Simulation summary

| Crystal | Space group | Case | Theory | First structural phase transition temperature (change in average-structure symmetry, MD with a DFT-corrected MLIP) [K] |
|---|---|---|---|---|
| K2Ta2WO9 | P31m | temperature: 800 | PET-MAD corrected by r²SCAN, by heating in classical dynamics | 325 |